{"compound": "MgO3Si", "space_group": "Cm", "method": "GGA-PBEsol", "bulk modulus [GPa]": 83, "measured": "MgO3Si (perovskite, Pnma): bulk modulus 247 GPa (single crystal, 298 K, isothermal, K0' = 4, X-ray diffraction compression)"}
{"compound": "GeHf2N", "space_group": "P63/mmc", "method": "PET-MAD-S 1.6 (machine-learned potential)", "bulk modulus [GPa]": 182}
{"compound": "HOSeY", "space_group": "P21/m", "method": "GGA-PBEsol", "bulk modulus [GPa]": 66}
{"compound": "AlPt5", "space_group": "P-62m", "method": "MEAM (force field)", "bulk modulus [GPa]": 278}
{"compound": "Al4As5In4PSb2", "space_group": "P1", "method": "GGA-PBEsol", "bulk modulus [GPa]": 60}
{"compound": "AgFeSc2", "space_group": "P4/mmm", "method": "DFT-LDA", "bulk modulus [GPa]": 114}
{"compound": "Rh3TaTi2", "space_group": "P4/mmm", "method": "MACE-MPA-0 (machine-learned potential)", "bulk modulus [GPa]": 207}
{"compound": "V2Mn3Al", "space_group": "P4/mmm", "method": "MACE-MPA-0 (machine-learned potential)", "bulk modulus [GPa]": 204}
{"compound": "In2La4O", "space_group": "I4/mmm", "method": "r²SCAN", "bulk modulus [GPa]": 56}
{"compound": "Ag2LaO5Pr", "space_group": "Cm", "method": "SevenNet-0 (machine-learned potential)", "bulk modulus [GPa]": 79}
{"compound": "La2PSe", "space_group": "C2/c", "method": "PET-OMAD-S (machine-learned potential)", "bulk modulus [GPa]": 67}
{"compound": "AsCa2GaGe", "space_group": "P21/m", "method": "GGA-PBEsol", "bulk modulus [GPa]": 34}
{"compound": "MoFeRhNi", "space_group": "I-4m2", "method": "PET-OMat-S (machine-learned potential)", "bulk modulus [GPa]": 206}
{"compound": "Bi2O6ScY", "space_group": "P1", "method": "SevenNet-0 (machine-learned potential)", "bulk modulus [GPa]": 105}
{"compound": "Hf7Mo6Ti", "space_group": "Pm", "method": "PET-MAD-S 1.6 (machine-learned potential)", "bulk modulus [GPa]": 147}
{"compound": "PtS6V2", "space_group": "C2/m", "method": "rVV10", "bulk modulus [GPa]": 49}
{"compound": "HfZrO", "space_group": "P2/m", "method": "MACE-MPA-0 (machine-learned potential)", "bulk modulus [GPa]": 187}
{"compound": "Se6VZr2", "space_group": "R-3", "method": "rVV10", "bulk modulus [GPa]": 38}
{"compound": "SrCd6Zn2Ag2", "space_group": "Amm2", "method": "PET-OMat-S (machine-learned potential)", "bulk modulus [GPa]": 50}
{"compound": "Fe6GaSi", "space_group": "P4/mmm", "method": "PET-OMat-S (machine-learned potential)", "bulk modulus [GPa]": 152}
{"compound": "Ca6PdSb2", "space_group": "P-62m", "method": "GGA-PBEsol", "bulk modulus [GPa]": 40}
{"compound": "Cs2HgK2Sb2", "space_group": "R-3m", "method": "GGA-PBEsol", "bulk modulus [GPa]": 12}
{"compound": "AsBiGa2Sn4", "space_group": "I-4", "method": "GGA-PBEsol", "bulk modulus [GPa]": 44}
{"compound": "NbTa8V5", "space_group": "Pm", "method": "PET-OMat-S (machine-learned potential)", "bulk modulus [GPa]": 176}